Calculated properties

Within DFT (r2SCAN), a (101)-oriented surface of Nb4Co4Si7 (I4/mmm) (NbSi2 (out of NbSi3) termination above 2 Co and, on the other side, Si (out of NbSi3) termination above Si) is found to have a surface energy γ̄ (mean of top and bottom surfaces) of 2.46 J m-2 and an isotropic part of the mean tensile surface stress of 2.1 N/m. Within DFT (r2SCAN), a (001)-oriented surface of Fe3Co4Ga (P4/mmm) (2 Co termination above 2 Fe and, on the other side, FeGa termination above 2 Co) is found to have a surface energy γ̄ (mean of top and bottom surfaces) of 2.54 J m-2 and an isotropic part of the mean tensile surface stress of 2.7 N/m.